formula, system, method, remark, shift in C 1s binding energy from that of C bonded to 3 H and N in tris(dimethylamido)cyclopentadienylzirconium vapour [eV]
α-cristobalite SiO2(101) with 4.9 single silanols per nm², "C atom (in C9H17N2O3Zr; bonded to 3 H and N; one of 3 alike) of the adsorbed product of the step O-Zr(C5H5)(NMe2)2* + O3 → O-Zr(C5H5)(NMe2)(NMeCH2-OOOH)* (earlier: ZrCp(NMe2)3 binds at O-H and loses NMe2 as HNMe2), coverage 0.61 per nm²", HSE06 ΔSCF on r2SCAN+rVV10 geometries, not checked against measurements; the product may have lower forms, 0.27